Simulation summary

Compound & Symmetry & Method & Result \\
\hline
BaBe13 & Fm-3c, No. 226 & r2SCAN & Ba-site Vzz 0.00 ×10²¹ V/m² \\
Rh4Zn3Ga & I4/mmm & r2SCAN & ε′(633 nm) 0.62; ε2 at 633 nm 14 \\
KCaAl2F9 & C222_1, No. 20 & r2SCAN & enthalpy of formation -3.86 eV/atom \\
La4Sb2AsS & P2/m, No. 10 & r²SCAN+rVV10 & antimony 5p band centre (filled states only, Fermi level at zero) -2.14 eV; As 4s PDOS per atom integrated over occupied states 1.5; arsenic 4s band centre (filled states only, Fermi level at zero) -10.47 eV; As 4p PDOS per atom integrated over occupied states 3.8; arsenic 4p band centre (filled states only, Fermi level at zero) -2.51 eV; S 3p PDOS per atom integrated over occupied states 4.6 \\
CdIn2NpCl8 & P2/m, No. 10 & r²SCAN+U & unsigned on-site spin magnetic moment (Np, w/ SOC) 2.75 Bohr magnetons \\
La5Cu & P4/mmm & r2SCAN & magnetization M 0.00 μ_B/atom \\
RaLaBr5 & C2/c, No. 15 & r²SCAN+rVV10 & splitting of the top two valence bands 0.25 eV \\
SrPdAuAl2 & P4/nmm & r2SCAN & density of electronic states at εF 0.41 per eV per atom \\
RhIr5B4 & C2/m & r2SCAN & density of electronic states at εF 0.33 per eV per atom \\
C12H8N4O9 & P-1 & r²SCAN+rVV10 & mean C Bader volume 9.0 Å3; mean H Bader volume 4.2 Å3; mean O Bader volume 16.2 Å3; mean N Bader volume 8.7 Å3 \\
lutetium hafnate & C2/m, No. 12 & r2SCAN & Lu 5d PDOS per atom integrated over occupied states 1.2; centre of gravity of the occupied Lu 5d states with respect to the top of the valence band -2.37 eV; Lu 4f PDOS per atom integrated over occupied states 14; centre of gravity of the occupied Lu 4f states with respect to the top of the valence band -1.47 eV; Hf 5d PDOS per atom integrated over occupied states 1.8; centre of gravity of the occupied Hf 5d states with respect to the top of the valence band -2.59 eV \\
MgIn2S4 & P-1 & r²SCAN+rVV10 & C24 0.0 GPa; C25 -3.4 GPa; C26 -0.3 GPa; C34 -0.1 GPa; C35 0.0 GPa; C36 -0.1 GPa \\
SnGeO3 & P21/c & r²SCAN+rVV10 & intralayer electron effective mass 0.64 mₑ; electron DOS mass mde 0.60 mₑ; conduction-band effective DOS at room temperature 1.2e+19 cm⁻³; energy distance from the lowest conduction band to the next 0.40 eV; hole effective mass 1.4 mₑ; in-plane hole effective mass m*h,∥ 1.1 mₑ \\
Ba4Ta2O9 & P63/m & r2SCAN & Ba 5p PDOS per atom integrated over occupied states 5.9; centre of gravity of the occupied Ba 5p states with respect to the top of the valence band -10.53 eV; Ta 5d PDOS per atom integrated over occupied states 2.4; centre of gravity of the occupied Ta 5d states with respect to the top of the valence band -2.95 eV; O 2p PDOS per atom integrated over occupied states 5.1; centre of gravity of the occupied O 2p states with respect to the top of the valence band -1.61 eV \\
Ca2Rh4PdSb3 & P-4m2, No. 115 & r2SCAN & density of states at the Fermi level with spin-orbit coupling 0.67 per eV per atom \\
Sr2BiScO6 & R-3 & r2SCAN & Bi 6s PDOS per atom integrated over occupied states 0.9; centre of gravity of the occupied Bi 6s states with respect to the top of the valence band -8.26 eV; Bi 6p PDOS per atom integrated over occupied states 1.1; centre of gravity of the occupied Bi 6p states with respect to the top of the valence band -3.71 eV; Sc 3d PDOS per atom integrated over occupied states 1.2; centre of gravity of the occupied Sc 3d states with respect to the top of the valence band -2.16 eV \\
C14H14N12O6Zn & P-1 & r²SCAN+rVV10 & rigidity modulus 7.8 GPa; elastic modulus (E) 20.6 GPa; Poisson ratio 0.32; density 1.90 g cm⁻³; bulk modulus B 15.3 GPa; universal anisotropy factor AU 4.7 \\
Ca2Mn(BO3)2 & P-1, No. 2 & r²SCAN+U & Ca-site Vzz -0.94 ×10²¹ V/m²; ηQ(Ca) 0.88; absolute value of eQV_zz/h at the calcium nucleus 0.929 MHz; position of the highest-frequency peak in the calcium NQR spectrum 0.183 MHz; Mn-site Vzz -3.06 ×10²¹ V/m²; ηQ(Mn) 0.43 \\
La4HfAs5 & I4 & r²SCAN+rVV10 & La 5d PDOS per atom integrated over occupied states 2.0; La 4f PDOS per atom integrated over occupied states 0.2; lanthanum 4f band centre (filled states only, Fermi level at zero) -1.99 eV; Hf 5d PDOS per atom integrated over occupied states 2.6; As 4s PDOS per atom integrated over occupied states 1.5; arsenic 4s band centre (filled states only, Fermi level at zero) -10.53 eV \\
SrRh2Ga3 & Cmcm, No. 63 & r2SCAN & ε′(633 nm) -6.3; ε2 at 633 nm 12 \\
SrCaTe2 & R-3m, No. 166 & r²SCAN+rVV10 & Te 5s PDOS per atom integrated over occupied states 1.8; centre of gravity of the occupied Te 5s states with respect to the top of the valence band -9.91 eV; Te 5p PDOS per atom integrated over occupied states 5.4; centre of gravity of the occupied Te 5p states with respect to the top of the valence band -1.49 eV \\
SrNi2Zn & R-3m, No. 166 & r2SCAN & reflectance at 450 nm 54 %; reflectance at 550 nm 52 %; reflectance at 633 nm 50 %; reflectance at 650 nm 51 % \\
BaCaLa2Rh & P4/mmm, No. 123 & r2SCAN & Ba 5d contribution to N(EF) in states per eV per Ba atom 0.98; Ca 3d contribution to N(EF) in states per eV per Ca atom 0.46; La 5d contribution to N(EF) in states per eV per La atom 0.87; La 4f contribution to N(EF) in states per eV per La atom 0.085; Rh 4d contribution to N(EF) in states per eV per Rh atom 0.19 \\
Co4NiPt4 & I4/mmm, No. 139 & r2SCAN & density of states at the Fermi level with spin-orbit coupling 0.78 per eV per atom; cohesive energy Ec including the spin-orbit interaction 4.93 eV/atom \\